HISS gives oxygen vacancy in amorphous In–Ga–Zn–O (In:Ga:Zn = 1:1:4) (remark: a learned potential made the glass; not checked against measurements) a standard deviation over samples of the barrier to long-range migration out of the deepest site, charge state +2 of 0.15 eV.